First-principles data

[DFT-HSE06] CsKO2 (space group Pmn21): computed least direct gap = 3.18 eV